Calculated properties

Within r2SCAN meta-GGA, the Hf-Mn-Ga compound HfMnGa2 [Pnma] is found to have a mean Bader basin volume (Hf) of 15.4 Å³, a mean Bader basin volume (Mn) of 13.4 Å³ and a mean Bader basin volume (Ga) of 17.9 Å³.
Within r²SCAN+U, the rubidium iron oxide Rb3FeO3 [C2/m] is found to have an elastic constant (C46) of 6.5 GPa.
Within r2SCAN meta-GGA, the La-Rh-Pt-Sn compound La2RhPt3Sn4 [P-4m2] is found to have an interband ε2 (3 eV) of 9.4 and an interband ε2 (5 eV) of 7.5.
the calcium copper oxide Ca2Cu3O5 [Immm] was studied in r²SCAN shifted to the HSE06 gap, where its refractive index at 589 nm (along a) equals 2.05, its refractive index at 589 nm (along b) equals 3.09 and its refractive index at 589 nm (along c) equals 2.74.